Computed values

ordered Hf0.5Zr0.5SeS0.25Te0.75 (Pm) by r2SCAN+D3(BJ) → average distance between S and its 3 nearest neighbours 2.548 Å, average distance between Se and its 3 nearest neighbours 2.683 Å
ordered ZrSe0.75S1.25 (Cm) by r2SCAN+D3(BJ) → average distance between S and its 3 nearest neighbours 2.566 Å, average distance between Se and its 3 nearest neighbours 2.685 Å
Ga6Se5S (Cm) by r2SCAN+D3(BJ) → average distance between S and its 3 nearest neighbours 2.347 Å, average distance between Se and its 3 nearest neighbours 2.455 Å
Ga2TeSSe (Cc) by HSE06 → average distance between S and its 3 nearest neighbours 2.342 Å, average distance between Te and its 3 nearest neighbours 2.654 Å
ZnTlAlSe2STe (P1) by HSE06 → average distance between S and its 3 nearest neighbours 2.410 Å
HfZrPtTe4S2 (Cm) by r2SCAN+rVV10 → average distance between S and its 3 nearest neighbours 2.468 Å, average distance between Te and its 3 nearest neighbours 2.868 Å
Cu2VTeS3 (Cm) by r2SCAN+D3(BJ) → average distance between S and its 3 nearest neighbours 2.228 Å, average distance between Te and its 3 nearest neighbours 2.547 Å